First-principles data

Q: What does PBEsol ΔSCF on r²SCAN+rVV10 geometries give for a surface Ru atom (bonded to 9 Ru, and to C of the adsorbate; 0.1 Å above the adsorbate-free surface's top heavy atom) beside intact adsorbed 2,2,6,6-tetramethyl-3,5-heptanedione (enol) on bare (0001)-oriented ruthenium surface (areal coverage of 0.63 per square nanometer) (remark: its lab check passed, but had no case like this)?
A: The core-level Ru 3d5/2 binding energy (from the Fermi level, calibrated to one measured line) is 279.60 eV and the core-level Ru 3d5/2 binding-energy shift (relative to the substrate's own line) is -0.40 eV.